Simulation summary

compound & case & functional & remark & result \\
\hline
Zr-for-Zn substitution at the (213̄0) 180° domain wall of wurtzite-structure ZnO & kinked IDB*, kink spacing 2½ cells, migrating by kink motion, charge state +2, one defect per 89 Å² of wall & r2SCAN+rVV10 & not checked against measurements; uncorrected for its images' field, which can attract the wall & barrier for the wall to step through the defect (easier direction) 0.076 eV; barrier for the wall to step through the defect (harder direction) 0.078 eV; highest overall climb for the wall to pass the defect (easier direction) 0.757 eV; highest overall climb for the wall to pass the defect (harder direction) 0.760 eV \\
Sc-for-Ga substitution at the (112̄0) 180° domain wall of wurtzite-structure GaN & armchair IDB, q = 0, 1 defect per 114 Å² of wall, rigid planar wall motion & r2SCAN on r2SCAN+rVV10 geometries & not checked against measurements & barrier for the wall to step through the defect (easier direction) 2.070 eV; barrier for the wall to step through the defect (harder direction) 2.070 eV; highest overall climb for the wall to pass the defect (easier direction) 2.374 eV; highest overall climb for the wall to pass the defect (harder direction) 2.387 eV; barrier for the same area of wall without the defect 2.256 eV \\
Y-for-Ga substitution at the (112̄0) 180° domain wall of wurtzite-structure GaN & armchair IDB, q = 0, 1 defect per 114 Å² of wall, rigid planar wall motion & HSE06 on r2SCAN+rVV10 geometries & not checked against measurements & barrier for the wall to step through the defect (easier direction) 2.006 eV; barrier for the wall to step through the defect (harder direction) 2.006 eV; highest overall climb for the wall to pass the defect (easier direction) 2.382 eV; highest overall climb for the wall to pass the defect (harder direction) 2.382 eV; barrier for the same area of wall without the defect 2.262 eV \\
tetragonal PbTiO₃ with Fe replacing Ti at the 180° domain wall on (110) & epitaxially strained to SrTiO₃ (a and b fixed), charge state q = -1, defect at fractional coordinates (0.5, 0.5, 0.5) of the non-polar parent cell, one defect per 91 Å² of wall & r2SCAN+rVV10 & not checked against measurements; uncorrected for its images' field, which can attract the wall & barrier for the wall to step through the defect (easier direction) 0.148 eV; barrier for the wall to step through the defect (harder direction) 0.148 eV; highest overall climb for the wall to pass the defect (easier direction) 0.365 eV; highest overall climb for the wall to pass the defect (harder direction) 0.365 eV \\
P in place of N at the 180° domain wall on (21-30) in wurtzite GaN & an IDB* with a kink every 2½ cells, whose step moves those kinks, charge 0, one defect per 87 Å² of wall & PBEsol on r2SCAN+rVV10 geometries & not checked against measurements & barrier for the wall to step through the defect (easier direction) 0.934 eV; barrier for the wall to step through the defect (harder direction) 0.941 eV; highest overall climb for the wall to pass the defect (easier direction) 1.233 eV; highest overall climb for the wall to pass the defect (harder direction) 1.260 eV; barrier for the same area of wall without the defect 1.095 eV \\
Ti in place of Ga at the 180° domain wall on (21-30) in wurtzite GaN & an IDB* with a kink every 2½ cells, whose step moves those kinks, charge +1, one defect per 87 Å² of wall & r2SCAN on r2SCAN+rVV10 geometries & not checked against measurements; uncorrected for its images' field, which can attract the wall & barrier for the wall to step through the defect (easier direction) 0.880 eV; barrier for the wall to step through the defect (harder direction) 0.882 eV; highest overall climb for the wall to pass the defect (easier direction) 1.316 eV; highest overall climb for the wall to pass the defect (harder direction) 1.316 eV \\